First-principles data

Task: estimate the DFT-PBE result for ZrNbCN [Pmm2].
Answer: volumetric mass density 7.193 g/cm3, ⟨d_NN⟩ 2.259 Å, cell parameter a 2.891 Å, b-axis lattice constant 3.110 Å, lattice parameter c 5.396 Å and mean distance between the zirconium site and the 6 closest atoms 2.353 Å

Task: estimate the DFT-PBEsol result for Ti3NbSi4 [Pmmm].
Answer: volumetric mass density 4.997 g/cm3, ⟨d_NN⟩ 2.585 Å, cell parameter a 3.550 Å, b-axis lattice constant 4.316 Å, lattice parameter c 7.567 Å and mean distance between the niobium site and the 12 closest atoms 2.765 Å

Q: What does DFT-PBE give for silver gold sulfide (AgAu3S2) [C2/m]?
A: The volumetric mass density is 9.094 g/cm3, the ⟨d_NN⟩ is 2.399 Å, the cell parameter a is 16.93 Å, the b-axis lattice constant is 4.514 Å, the lattice parameter c is 7.844 Å and the lattice angle β of the conventional cell is 111.6 °.

Task: estimate the DFT-PBE result for lutetium tantalum niobium oxide (Lu2TaNbO8) [C2].
Answer: volumetric mass density 8.691 g/cm3, ⟨d_NN⟩ 1.960 Å, cell parameter a 6.976 Å, b-axis lattice constant 10.88 Å, lattice parameter c 5.057 Å and lattice angle β of the conventional cell 131.5 °

Q: What does DFT-PBEsol give for CrSi [P213] (+3% biaxial strain in the (001) plane)?
A: The volumetric mass density is 5.403 g/cm3, the ⟨d_NN⟩ is 2.319 Å, the shortest Cr–neighbor distance in the first coordination shell is 2.319 Å, the first-shell Cr bond distance (max.) is 2.880 Å and the ε_⊥ (normal to the (001) plane) is -1.837 %.
Measurements on unstrained CrSi (B20, P213) find a density of 5.22 g/cm³.

Task: estimate the DFT-r2SCAN result for Mg3SSeTe [P3m1].
Answer: volumetric mass density 3.167 g/cm3, ⟨d_NN⟩ 2.562 Å, cell parameter a 4.271 Å, lattice parameter c 20.68 Å and mean distance between the magnesium site and the 4 closest atoms 2.611 Å

Q: What does DFT-PBE give for nickel silicide (Ni2Si3) [P-3m1]?
A: The volumetric mass density is 5.199 g/cm3, the ⟨d_NN⟩ is 2.340 Å, the cell parameter a is 3.851 Å, the lattice parameter c is 5.014 Å and the mean first-shell distance ⟨R⟩ for the Si site is 2.564 Å.

Task: estimate the DFT-PBEsol result for the Co-Ni-Sn compound CoNi3Sn4 [P2/m].
Answer: volumetric mass density 8.833 g/cm3, ⟨d_NN⟩ 2.548 Å, cell parameter a 5.058 Å, b-axis lattice constant 3.904 Å, lattice parameter c 6.759 Å and lattice angle β of the conventional cell 90.00 °

Task: estimate the DFT-PBE result for Ge3Sn3N8 [Imm2].
Answer: volumetric mass density 6.786 g/cm3, ⟨d_NN⟩ 2.018 Å, cell parameter a 6.168 Å, b-axis lattice constant 6.229 Å, lattice parameter c 8.740 Å and mean first-shell distance ⟨R⟩ for the Sn site 2.142 Å

Task: estimate the PBE+D3(BJ) result for WReS4 [P-3m1].
Answer: volumetric mass density 8.041 g/cm3, ⟨d_NN⟩ 2.399 Å, cell parameter a 3.152 Å, lattice parameter c 23.91 Å and mean distance between the rhenium site and the 6 closest atoms 2.394 Å

Q: What does DFT-PBEsol give for the Cu-Au-Ag compound Cu2AuAg [Pmm2]?
A: The volumetric mass density is 12.48 g/cm3, the ⟨d_NN⟩ is 2.682 Å, the cell parameter a is 2.776 Å, the b-axis lattice constant is 4.315 Å, the lattice parameter c is 4.797 Å and the mean distance between the copper site and the 12 closest atoms is 2.730 Å.

Q: What does DFT-r2SCAN give for sodium sulfide (NaS) [Fm-3m] (at 6 GPa)?
A: The volumetric mass density is 2.383 g/cm3, the ⟨d_NN⟩ is 2.677 Å and the minimum nearest-neighbour distance for Na is 2.677 Å.
Experimentally, NaS (α, Na2O2 type, P-62m) at ambient pressure has a density of 2.01 g/cm³.